{"formula": "amorphous SiO2 film surface with an areal OH density of 4.1/nm²", "case": "reaction O-H* + Ru(tmm)(CO)3 → O-Ru(CO)3(tmm·H)* (Ru(tmm)(CO)3 = tricarbonyl(trimethylenemethane)ruthenium) at a full inhibitor layer of trimethoxy(propyl)silane (bound by Si(nPr)(OMe)3 + H* → SiC5H13O2* + CH4O; 2.8 per nm²), in-plane cell area 1.45 nm², pressure of the gas 10 Pa", "xc": "transition-state theory on rev-vdW-DF2//r²SCAN+rVV10", "remark": "not checked against measurements; an upper limit; from a constrained structure, not a true saddle; one patch of a glass that a learned potential made; the final products' energy is unknown; the slab has a lower form; the true top may be higher; with estimated vibrations", "log10 of the net rate per site in s⁻¹, ignoring competing reactions (150 °C)": -24.2, "log10 of the net rate per site in s⁻¹, ignoring competing reactions (250 °C)": -19.9, "log10 of the net rate per site in s⁻¹, ignoring competing reactions (350 °C)": -17.0}
{"formula": "a-Si3N4 with an areal density of 4.3 per nm² for NH2 and 4.3 per nm² for NH", "case": "reaction N-H* + HfCp(NMe2)3 → N-Hf(C5H5)(NMe2)2* + HNMe2 (HfCp(NMe2)3 = (cyclopentadienyl)tris(dimethylamido)hafnium) at a full inhibitor layer of butanoic acid (bound by nPrCOOH + NH2* → C4H7O2* + NH3; 4.3 per nm²), in-plane cell area 1.16 nm², pressure of the gas 10 Pa", "xc": "transition-state theory on HSE06-D3(BJ)//r²SCAN+rVV10", "remark": "not checked against measurements; from a constrained structure, not a true saddle; its edge-sharing tetrahedra may be unusually reactive; one patch of a glass that a learned potential made; the final products' energy is unknown; the slab has a lower form; with estimated vibrations", "log10 of the net rate per site in s⁻¹, ignoring competing reactions (150 °C)": -63.4, "log10 of the net rate per site in s⁻¹, ignoring competing reactions (250 °C)": -52.1, "log10 of the net rate per site in s⁻¹, ignoring competing reactions (350 °C)": -44.4}